Relaxed structures from a DFT study of these cases:
- Fe on Ga's site with added H near the interface of amorphous HfO2 on amorphous InGaZnO4
- Fe on Ga's site near the interface of amorphous HfO2 on amorphous InGaZnO4

They can include metastable forms and reference structures, such as a clean host or a free molecule. Learned potentials proposed many of the starting structures, and made any amorphous part.

A periodic cell (FeGa19HHf40In20O160Zn20, charge +1, net moment 5 μB), relaxed in r2SCAN:
261
Lattice="11 0 0 0 11 0 0 0 26.3517" pbc="T T T"
O 7.874 1.055 0.058
O 6.05 8.421 0.087
In 1.718 9.342 0.228
O 4.398 5.706 0.417
O 5.184 0.11 0.463
O 3.436 8.29 0.646
Ga 0.884 4.35 0.716
In 9.536 2.174 0.871
O 10.398 5.615 0.897
Zn 5.224 2.042 0.971
O 0.214 7.98 1.132
Zn 6.994 7.514 1.546
O 7.641 9.78 1.526
O 7.193 5.444 1.656
In 4.856 9.58 1.801
In 1.898 1.066 1.904
In 9.707 9.558 1.86
O 0.758 10.308 1.871
Zn 7.261 0.603 2.048
O 0.768 2.863 1.993
O 1.86 5.382 1.989
In 3.631 6.635 2.13
O 3.67 2.196 2.208
Ga 9.003 5.524 2.234
O 8.777 7.459 2.322
O 6.595 2.434 2.355
Ga 0.663 6.788 2.486
O 9.234 3.682 2.634
O 9.237 0.906 2.658
O 5.359 7.747 2.739
Zn 6.165 4.231 2.805
O 3.229 10.475 2.824
Zn 2.979 3.824 2.908
O 2.012 7.833 3.152
O 5.868 10.857 3.4
O 4.551 4.968 3.497
Ga 1.674 9.634 3.581
Zn 4.269 0.966 3.702
O 10.475 5.947 3.653
Zn 8.137 2.455 3.791
In 0.111 3.86 3.79
O 10.284 9.303 3.939
O 1.23 0.622 4.094
O 7.698 5.924 4.507
In 9.1 7.606 4.522
In 10.189 0.388 4.581
O 2.014 4.036 4.591
In 5.809 7.036 4.638
Ga 6.832 10.332 4.848
O 7.211 8.582 5.028
O 6.837 3.204 5.068
O 3.735 6.877 5.073
O 8.173 0.614 5.243
O 10.239 2.636 5.203
O 3.751 1.748 5.388
O 2.101 9.465 5.457
In 3.64 4.834 5.588
Ga 7.309 4.761 5.888
In 2.012 0.665 6.075
Zn 5.438 2.178 6.059
Ga 3.003 8.053 6.218
O 5.963 0.078 6.327
O 5.673 5.543 6.322
O 9.885 7.535 6.481
O 10.957 10.753 6.496
Zn 0.359 8.813 6.738
Ga 10.649 3.067 6.947
Ga 7.735 0.996 7.062
O 4.618 8.486 7.107
O 0.079 4.78 7.433
O 8.347 4.908 7.409
O 1.759 7.449 7.419
Ga 4.858 10.252 7.506
O 1.007 1.933 7.633
O 3.279 4.511 7.614
Ga 9.773 6.114 7.594
O 6.46 2.25 7.711
O 9.191 2.174 7.742
Zn 5.604 6.882 7.713
O 3.115 10.831 7.735
Zn 1.731 5.625 8.111
O 8.409 10.614 8.093
In 10.366 0.405 8.422
O 7.193 7.259 8.721
O 0.562 9.562 8.846
In 7.823 3.47 8.931
H 4.086 8.464 9.055
O 5.671 10.461 9.137
Zn 2.057 2.247 9.178
Ga 2.307 10.051 9.215
Ga 4.207 4.517 9.282
O 4.509 6.433 9.311
O 10.279 6.696 9.338
In 7.55 9.187 9.267
Zn 5.535 1.452 9.461
O 3.949 2.657 9.577
O 3.595 8.795 9.836
O 6.091 4.444 10.025
O 2.364 5.35 10.128
Ga 10.894 8.352 10.093
O 7.241 1.938 10.26
O 2.282 0.391 10.397
O 10.155 0.922 10.396
O 9.089 3.961 10.546
In 6.335 6.559 10.583
Ga 3.081 7.032 10.648
O 9.262 9.043 10.609
Ga 9.646 5.692 10.773
O 1.391 2.695 10.964
O 1.425 7.949 11.084
O 6.491 8.765 11.098
Fe 5.009 9.994 11.151
In 8.385 0.639 11.362
O 5.196 0.822 11.484
Zn 0.692 0.626 11.588
In 3.422 1.861 11.638
O 8.189 6.415 11.617
Zn 6.676 3.241 11.72
Ga 1.673 4.36 11.673
O 0.003 5.221 11.915
O 4.518 6.758 11.923
O 3.486 3.938 12.149
In 9.811 3.239 12.463
In 8.556 8.433 12.558
O 0.257 9.953 12.555
O 4.143 9.454 12.694
O 7.916 2.156 12.879
Ga 4.456 5.22 12.927
Ga 1.033 8.34 12.989
O 8.062 10.492 13.012
O 6.172 4.509 13.132
O 10.747 1.56 13.184
O 2.615 1 13.34
O 2.004 6.698 13.441
O 10.372 7.483 13.356
Zn 5.426 8.225 13.408
O 1.161 3.906 13.592
Zn 7.734 5.783 13.715
O 7.138 7.605 13.789
Zn 10.245 10.719 13.949
O 9.369 4.611 13.986
Hf 0.209 5.722 14.133
Zn 3.239 10.304 14.167
Hf 1.398 2.108 14.482
Hf 7.393 0.968 14.617
O 4.253 5.516 14.743
O 1.825 8.859 14.734
O 5.628 2.255 15.054
O 4.671 8.249 15.247
Hf 2.97 7.133 15.275
Hf 5.668 4.227 15.411
O 8.938 10.88 15.383
O 0.64 0.315 15.509
O 8.393 2.36 15.712
O 7.333 5.21 15.673
O 6.062 10.829 15.699
O 2.85 2.614 15.843
O 1.626 5.654 15.821
O 0.048 2.795 15.919
O 10.18 6.018 15.908
O 3.329 10.728 16.059
Hf 9.18 4.263 16.201
Hf 4.504 1.262 16.518
Hf 9.967 1.157 16.57
Hf 5.813 9.032 16.738
Hf 1.28 9.743 16.724
O 7.501 8.07 16.906
O 2.38 7.862 17.127
O 10.785 8.263 17.125
O 5.37 4.266 17.333
Hf 0.581 6.415 17.446
Hf 1.755 3.358 17.484
O 10.876 4.343 17.644
O 10.473 10.611 17.818
O 5.061 7.393 17.85
O 5.838 1.463 18.022
O 8.296 4.622 17.958
Hf 6.738 6.109 18.135
Hf 9.023 8.763 18.13
O 9.32 1.997 18.294
O 3.457 2.277 18.256
O 2.235 10.27 18.348
O 2.106 5.149 18.545
O 5.102 9.909 18.497
O 7.96 10.422 18.553
O 1.013 1.99 18.663
Hf 3.537 8.499 18.997
Hf 5.208 3.209 19.146
O 8.105 7.188 19.179
Hf 9.825 3.794 19.306
O 10.582 6.124 19.313
Hf 9.659 0.438 19.638
Hf 6.305 0.248 19.734
Hf 2.549 0.846 19.678
O 5.832 5.295 19.683
O 1.657 7.773 19.674
O 9.969 8.92 19.968
O 6.837 2.498 20.149
O 4.552 1.274 20.36
Hf 1.387 5.77 20.371
O 8.63 4.791 20.541
O 0.501 0.172 20.608
O 4.266 7.595 20.632
O 2.993 9.926 20.601
O 0.425 4.038 20.721
O 9.679 2.217 20.76
O 4.155 3.832 20.776
O 8.103 0.177 20.919
Hf 9.258 6.707 20.9
Hf 0.787 9.123 21.028
O 2.264 1.997 21.379
O 5.98 9.924 21.427
Hf 4.68 5.721 21.571
Hf 7.532 3.533 21.72
O 0.164 7.026 21.743
O 7.893 7.833 21.84
Hf 0.375 2.241 21.867
O 2.555 5.939 21.978
Hf 4.178 9.231 22.235
Hf 4.121 2.336 22.308
O 6.52 5.204 22.269
Hf 7.896 9.781 22.383
O 2.075 8.693 22.591
O 10.067 9.552 22.562
O 4.027 0.229 22.826
O 6.158 2.418 22.865
O 8.972 5.665 22.863
O 5.086 7.393 23.073
O 4.155 4.291 23.195
O 8.707 2.907 23.25
O 0.608 0.818 23.448
Hf 1.534 6.966 23.442
O 0.406 3.4 23.515
Hf 7.262 6.725 23.543
O 8.514 0.12 24.011
O 7.264 8.761 24.107
O 3.261 2.125 24.287
Hf 9.699 4.423 24.334
Hf 10.4 10.419 24.362
O 3.96 9.272 24.49
O 6.121 0.304 24.556
Hf 7.306 1.996 24.567
O 0.104 6.022 24.6
O 2.958 6.341 24.695
Hf 4.124 0.245 24.853
O 5.899 5.846 24.861
O 0.615 8.632 24.882
Hf 1.203 2.068 24.997
Hf 4.005 4.348 25.159
O 8.491 6.351 25.269
Hf 4.587 7.428 25.276
O 8.255 3.596 25.613
O 5.578 3.069 25.707
Hf 7.283 10.027 25.773
O 10.795 0.811 25.92
O 10.755 3.355 25.922
Hf 10.164 7.272 25.866
O 9.308 9.252 25.903
O 2.269 3.692 26.009
O 2.385 0.399 26.115
Zn 6.882 4.849 26.202

A periodic cell (FeGa19HHf40In20O160Zn20, charge +1, net moment 5 μB), relaxed in r2SCAN:
261
Lattice="11 0 0 0 11 0 0 0 26.3517" pbc="T T T"
O 7.875 1.027 0.036
O 6.056 8.39 0.082
In 1.715 9.322 0.222
O 4.368 5.71 0.437
O 5.171 0.086 0.465
Ga 0.87 4.344 0.718
O 3.43 8.273 0.67
In 9.514 2.169 0.882
O 10.378 5.608 0.887
Zn 5.225 2.025 0.991
O 0.202 7.977 1.112
O 7.62 9.773 1.522
Zn 6.981 7.513 1.587
O 7.18 5.435 1.685
In 4.831 9.572 1.823
O 0.744 10.304 1.844
In 1.885 1.047 1.914
In 9.693 9.579 1.85
Zn 7.258 0.595 2.049
O 0.768 2.855 1.992
O 1.839 5.374 1.988
O 3.662 2.159 2.201
Ga 8.992 5.521 2.235
In 3.632 6.608 2.207
O 6.633 2.431 2.331
O 8.788 7.468 2.302
Ga 0.644 6.78 2.463
O 9.252 0.86 2.629
O 9.226 3.67 2.639
O 5.359 7.755 2.777
O 3.199 10.447 2.847
Zn 2.939 3.779 2.894
Zn 6.179 4.214 2.877
O 1.978 7.83 3.135
O 5.846 10.87 3.393
O 4.504 4.89 3.459
O 10.457 5.943 3.641
Ga 1.604 9.618 3.579
Zn 4.231 0.944 3.715
Zn 8.133 2.46 3.826
In 0.104 3.863 3.788
O 10.336 9.311 3.921
O 1.227 0.626 4.092
O 7.672 6.003 4.527
In 9.128 7.621 4.511
In 10.19 0.4 4.58
O 1.994 4.011 4.595
In 5.798 7.194 4.745
Ga 6.837 10.394 4.837
O 6.767 3.28 5.019
O 3.682 6.835 4.962
O 7.293 8.667 4.991
O 8.166 0.699 5.213
O 10.202 2.645 5.188
O 3.739 1.749 5.39
In 3.666 4.809 5.538
O 2.045 9.431 5.454
Ga 7.269 4.817 5.877
In 2.018 0.649 6.082
Zn 5.426 2.181 6.064
Ga 3.004 8.02 6.142
O 5.977 0.105 6.328
O 5.645 5.61 6.315
O 9.934 7.545 6.467
O 10.96 10.779 6.487
O 4.755 8.487 6.74
Zn 0.4 8.83 6.747
Ga 10.633 3.073 6.928
Ga 7.735 1.006 7.064
O 0.064 4.79 7.397
O 8.339 4.903 7.381
O 1.854 7.448 7.451
Ga 4.881 10.166 7.475
O 1.002 1.954 7.613
O 3.311 4.493 7.572
Ga 9.749 6.122 7.57
O 6.464 2.27 7.701
Zn 5.558 6.966 7.716
O 3.15 10.768 7.702
O 9.191 2.188 7.755
Zn 1.739 5.586 8.022
O 8.456 10.627 8.058
In 10.398 0.423 8.427
O 7.225 7.272 8.635
O 0.598 9.575 8.818
In 7.808 3.478 8.915
O 5.747 10.434 9.058
Zn 2.042 2.286 9.16
In 7.573 9.198 9.212
Ga 2.377 10.038 9.238
Ga 4.213 4.532 9.257
O 4.537 6.449 9.288
O 10.242 6.693 9.313
Zn 5.498 1.393 9.443
O 3.956 2.675 9.565
O 6.109 4.506 10.01
O 2.376 5.389 10.041
Ga 10.889 8.354 10.025
O 3.604 8.917 10.001
O 2.174 0.491 10.294
O 7.147 1.992 10.284
O 10.093 0.962 10.4
Ga 3.053 7.151 10.365
In 6.391 6.602 10.517
O 9.052 3.973 10.563
O 9.285 9.075 10.574
Ga 9.659 5.695 10.769
O 1.387 2.77 10.959
O 1.36 7.879 11.035
O 6.531 8.712 11.033
Fe 4.968 9.828 11.123
In 8.305 0.669 11.332
O 5.059 0.665 11.388
Zn 0.651 0.631 11.532
In 3.399 1.879 11.59
Ga 1.716 4.443 11.618
O 8.21 6.426 11.623
Zn 6.744 3.368 11.703
O 0.024 5.228 11.904
O 4.395 6.863 11.885
O 3.528 4.016 12.079
In 9.862 3.243 12.44
H 4.374 7.759 12.408
In 8.601 8.456 12.502
O 0.339 9.954 12.542
O 7.941 2.187 12.868
Ga 4.435 5.301 12.934
Ga 1.073 8.305 12.938
O 4.369 9.246 12.87
O 7.921 10.496 12.948
O 6.163 4.593 13.107
O 10.809 1.569 13.174
O 2.696 1.022 13.356
O 10.417 7.493 13.36
O 2.058 6.718 13.45
O 1.222 3.931 13.589
Zn 7.758 5.848 13.728
O 7.267 7.692 13.828
O 9.412 4.618 13.971
Zn 10.388 10.708 13.962
Hf 0.257 5.736 14.136
Zn 5.894 8.939 14.089
Zn 3.276 10.297 14.141
Hf 1.431 2.137 14.453
Hf 7.423 0.949 14.558
O 1.885 8.88 14.739
O 4.281 5.538 14.75
O 5.645 2.2 15.076
Hf 3.049 7.189 15.309
O 9.009 10.9 15.28
Hf 5.68 4.204 15.389
O 0.677 0.325 15.525
O 4.748 8.245 15.545
O 6.184 10.559 15.451
O 7.355 5.153 15.626
O 8.418 2.346 15.704
O 1.665 5.696 15.824
O 2.858 2.676 15.854
O 0.083 2.802 15.916
O 10.21 5.999 15.911
O 3.348 10.789 16.044
Hf 9.192 4.259 16.169
Hf 9.971 1.164 16.543
Hf 4.408 1.343 16.537
Hf 1.28 9.72 16.711
O 7.537 7.798 16.926
Hf 5.997 9.078 17.028
O 10.8 8.245 17.102
O 2.398 7.854 17.164
O 5.38 4.251 17.315
Hf 0.6 6.405 17.443
Hf 1.72 3.344 17.501
O 10.86 4.323 17.671
O 10.357 10.573 17.764
O 8.298 4.577 17.944
O 5.818 1.436 17.985
O 5.157 7.449 18.048
Hf 9.012 8.658 18.122
Hf 6.772 6.079 18.153
O 9.277 1.911 18.299
O 3.432 2.277 18.267
O 7.571 10.088 18.271
O 2.166 10.266 18.354
O 2.093 5.129 18.558
O 4.941 9.972 18.587
O 0.968 1.939 18.65
Hf 3.518 8.483 19.035
Hf 5.21 3.209 19.162
Hf 9.787 3.699 19.29
O 10.569 6.167 19.313
O 8.117 7.145 19.258
Hf 9.809 0.369 19.641
Hf 6.269 0.231 19.702
Hf 2.554 0.81 19.702
O 5.829 5.246 19.704
O 1.644 7.758 19.701
O 9.984 9.075 19.901
O 6.827 2.474 20.157
O 4.545 1.264 20.363
Hf 1.354 5.756 20.374
O 8.621 4.712 20.534
O 0.578 0.168 20.641
O 2.968 9.908 20.624
O 8.124 0.035 20.696
O 0.376 4.03 20.706
O 4.238 7.585 20.691
O 9.713 2.131 20.767
O 4.149 3.815 20.788
Hf 9.243 6.604 20.946
Hf 0.793 9.102 21.057
O 2.263 2.016 21.367
O 5.981 9.939 21.45
Hf 4.651 5.705 21.588
Hf 7.48 3.537 21.745
O 0.136 7.027 21.751
Hf 0.382 2.248 21.888
O 7.926 7.816 21.853
O 2.518 5.905 21.986
Hf 4.104 2.324 22.325
O 6.496 5.213 22.281
Hf 4.175 9.212 22.269
Hf 7.901 9.77 22.336
O 10.087 9.569 22.527
O 2.08 8.664 22.61
O 4.005 0.216 22.837
O 6.135 2.399 22.871
O 8.937 5.624 22.862
O 5.088 7.388 23.106
O 4.142 4.281 23.208
O 8.678 2.908 23.251
O 0.61 0.818 23.45
O 0.388 3.405 23.528
Hf 1.518 6.942 23.459
Hf 7.231 6.733 23.567
O 8.504 0.13 23.943
O 7.269 8.774 24.078
O 3.248 2.116 24.293
Hf 9.675 4.411 24.357
Hf 10.378 10.423 24.352
O 3.946 9.26 24.514
O 6.105 0.296 24.563
Hf 7.293 1.98 24.577
O 0.072 6.016 24.6
O 2.94 6.324 24.7
Hf 4.109 0.236 24.869
O 5.88 5.824 24.885
O 0.593 8.625 24.873
Hf 1.191 2.056 25.013
Hf 3.996 4.34 25.178
O 8.47 6.343 25.262
Hf 4.564 7.406 25.325
O 8.235 3.582 25.63
O 5.563 3.052 25.718
Hf 7.255 10.009 25.771
O 10.77 0.801 25.904
O 10.738 3.341 25.931
Hf 10.139 7.278 25.864
O 9.284 9.257 25.883
O 2.254 3.684 26.011
O 2.366 0.392 26.112
Zn 6.856 4.829 26.239

A periodic cell (FeGa19HHf40In20O160Zn20, charge +2, net moment 4 μB), relaxed in HSE06:
261
Lattice="11 0 0 0 11 0 0 0 26.3517" pbc="T T T"
O 7.815 1.05 0.071
O 5.999 8.41 0.11
In 1.672 9.323 0.244
O 4.332 5.719 0.417
O 5.142 0.08 0.471
Ga 0.83 4.334 0.729
O 3.386 8.283 0.657
In 9.471 2.155 0.882
O 10.346 5.601 0.876
Zn 5.19 2.011 0.995
O 0.166 7.965 1.13
O 7.626 9.769 1.525
Zn 6.952 7.509 1.58
O 7.157 5.436 1.67
In 4.807 9.557 1.809
In 1.854 1.038 1.912
In 9.673 9.527 1.874
O 0.712 10.294 1.868
O 0.765 2.855 2.01
O 1.813 5.378 1.982
Zn 7.229 0.572 2.089
O 3.62 2.15 2.208
Ga 8.97 5.509 2.231
In 3.596 6.61 2.163
O 8.751 7.442 2.321
O 6.558 2.406 2.379
Ga 0.627 6.776 2.48
O 9.214 3.672 2.627
O 9.203 0.905 2.675
Zn 6.135 4.213 2.813
O 5.314 7.734 2.76
O 3.189 10.445 2.816
Zn 2.915 3.784 2.891
O 1.969 7.824 3.139
O 5.839 10.817 3.436
O 4.49 4.903 3.463
O 10.446 5.925 3.64
Ga 1.64 9.616 3.581
Zn 4.23 0.932 3.696
Zn 8.127 2.448 3.802
In 0.083 3.848 3.793
O 10.253 9.282 3.937
O 1.212 0.572 4.111
O 7.668 5.927 4.512
In 9.084 7.581 4.522
In 10.176 0.358 4.585
O 1.98 4 4.595
In 5.784 7.078 4.675
Ga 6.812 10.313 4.884
O 3.693 6.824 5.003
O 7.226 8.572 5.017
O 6.824 3.18 5.09
O 10.213 2.606 5.187
O 8.17 0.575 5.267
O 3.757 1.663 5.413
In 3.626 4.81 5.542
O 2.078 9.417 5.458
Ga 7.277 4.757 5.878
In 2.029 0.593 6.086
Zn 5.451 2.113 6.063
Ga 3.014 8.005 6.174
O 5.65 5.551 6.289
O 6.001 0.022 6.416
O 9.896 7.492 6.475
O 10.96 10.715 6.494
Zn 0.389 8.768 6.72
O 4.723 8.459 6.839
Ga 10.642 3.014 6.924
Ga 7.757 0.948 7.078
O 0.082 4.723 7.403
O 8.352 4.846 7.384
O 1.805 7.399 7.405
Ga 4.866 10.124 7.537
O 1.003 1.888 7.611
O 3.306 4.452 7.569
Ga 9.776 6.05 7.558
O 6.481 2.204 7.732
Zn 5.599 6.917 7.681
O 9.201 2.135 7.768
O 3.163 10.772 7.755
Zn 1.749 5.562 8.046
O 8.456 10.598 8.13
In 10.423 0.362 8.415
O 7.244 7.185 8.657
O 0.638 9.524 8.84
In 7.826 3.432 8.92
Zn 2.044 2.252 9.152
Ga 4.219 4.519 9.242
O 4.553 6.418 9.231
In 7.746 9.05 9.182
O 5.762 10.414 9.153
O 10.295 6.608 9.309
Ga 2.392 10.01 9.274
Zn 5.509 1.481 9.395
O 3.944 2.663 9.597
O 6.125 4.463 9.965
Ga 10.996 8.242 10.012
O 3.669 8.914 9.99
O 2.431 5.377 10.066
O 2.168 0.457 10.332
O 7.132 1.962 10.34
O 10.109 0.901 10.371
Ga 3.188 7.119 10.445
In 6.354 6.542 10.533
O 8.99 3.935 10.639
O 9.38 8.956 10.556
Ga 9.642 5.654 10.77
O 1.407 2.76 10.945
O 6.508 8.72 10.908
Fe 5.145 9.88 10.881
O 1.466 7.873 11.073
O 4.979 0.567 11.285
In 8.357 0.686 11.345
Zn 0.626 0.535 11.515
In 3.355 1.85 11.602
Ga 1.757 4.424 11.6
O 8.214 6.454 11.577
Zn 6.894 3.42 11.702
O 4.512 6.807 11.826
O 0.037 5.198 11.88
O 3.548 3.954 12.146
In 9.975 3.244 12.486
H 4.496 8.398 12.512
In 8.854 8.476 12.542
O 4.629 9.374 12.632
O 0.272 9.885 12.56
O 8.09 2.178 12.883
Ga 4.464 5.325 12.886
O 8.018 10.471 12.927
Ga 1.144 8.308 12.975
O 10.96 1.56 13.148
O 6.211 4.596 13.098
O 2.858 0.959 13.432
O 10.522 7.448 13.377
O 1.256 3.935 13.541
O 2.103 6.742 13.54
Zn 7.796 5.866 13.662
O 7.463 7.721 13.792
O 9.421 4.636 13.971
Zn 6.207 9.065 13.975
Zn 10.605 10.773 14.063
Hf 0.3 5.696 14.155
Hf 1.554 2.154 14.437
Zn 3.396 10.297 14.385
Hf 7.628 0.99 14.602
O 4.304 5.554 14.723
O 1.931 8.953 14.771
O 5.831 2.199 15.052
O 4.66 8.396 15.172
O 9.252 0.051 15.346
Hf 5.716 4.221 15.3
O 6.535 10.467 15.332
Hf 3.058 7.152 15.357
O 0.888 0.359 15.607
O 7.302 5.289 15.654
O 8.568 2.43 15.77
O 2.933 2.748 15.819
O 0.245 2.875 15.844
O 1.662 5.629 15.872
O 10.218 6.049 15.875
Hf 9.124 4.366 16.174
O 4.038 10.8 16.169
Hf 4.549 1.621 16.61
Hf 10.185 1.317 16.682
Hf 5.633 9.236 16.814
Hf 1.087 9.663 16.803
O 7.317 8.132 17.021
O 2.227 7.86 17.137
O 5.254 3.969 17.167
O 10.635 8.233 17.169
Hf 1.738 3.437 17.42
Hf 0.523 6.408 17.458
O 10.782 4.321 17.631
O 4.862 7.463 17.707
O 10.405 10.606 17.819
O 8.219 4.734 17.927
O 5.821 1.432 18.083
Hf 6.724 6.245 18.084
Hf 8.902 8.812 18.167
O 2.243 10.271 18.239
O 9.269 1.997 18.345
O 3.395 2.379 18.312
O 0.96 1.888 18.361
O 2.002 5.196 18.564
O 7.868 10.469 18.608
O 5.062 9.865 18.691
Hf 3.434 8.501 19.021
Hf 5.188 3.269 19.19
O 8.023 7.234 19.23
Hf 9.727 3.809 19.315
O 10.484 6.124 19.32
O 5.703 5.331 19.509
Hf 2.473 0.852 19.641
Hf 9.547 0.432 19.68
O 1.545 7.804 19.692
Hf 6.218 0.245 19.835
O 9.878 9.03 19.973
O 6.779 2.551 20.21
O 4.477 1.294 20.373
Hf 1.276 5.795 20.389
O 8.515 4.793 20.513
O 0.449 0.221 20.56
O 4.166 7.605 20.645
O 2.877 9.959 20.587
O 0.351 4.022 20.668
O 9.614 2.228 20.792
O 4.126 3.866 20.799
Hf 9.171 6.669 20.93
O 8.017 0.196 20.986
Hf 0.686 9.165 21.061
O 2.194 2.033 21.318
O 5.917 9.918 21.503
Hf 4.565 5.747 21.604
Hf 7.477 3.569 21.792
O 0.063 7.027 21.752
Hf 0.314 2.241 21.878
O 7.869 7.83 21.889
O 2.452 5.943 21.988
O 6.421 5.249 22.219
Hf 4.048 2.348 22.313
Hf 4.087 9.24 22.256
Hf 7.832 9.778 22.434
O 1.996 8.697 22.588
O 10.034 9.576 22.565
O 3.946 0.236 22.834
O 8.847 5.568 22.848
O 6.076 2.456 22.897
O 5 7.396 23.082
O 4.061 4.307 23.206
O 8.623 2.884 23.314
O 0.548 0.822 23.446
O 0.328 3.396 23.521
Hf 1.459 6.978 23.466
Hf 7.176 6.718 23.554
O 8.453 0.075 24.048
O 7.182 8.741 24.13
O 3.192 2.122 24.285
Hf 9.623 4.41 24.378
Hf 10.347 10.416 24.39
O 3.895 9.275 24.489
O 6.059 0.304 24.566
Hf 7.21 2.01 24.615
O 0.017 6.026 24.578
O 2.887 6.359 24.703
Hf 4.063 0.246 24.862
O 5.824 5.837 24.862
O 0.565 8.624 24.899
Hf 1.143 2.065 25
Hf 3.938 4.359 25.171
O 8.439 6.331 25.244
Hf 4.522 7.435 25.303
O 5.501 3.062 25.725
O 8.184 3.594 25.658
Hf 7.228 10.024 25.79
O 10.739 0.802 25.919
O 10.692 3.33 25.943
Hf 10.103 7.267 25.873
O 9.256 9.229 25.899
O 2.2 3.696 25.997
O 2.326 0.384 26.116
Zn 6.818 4.865 26.218
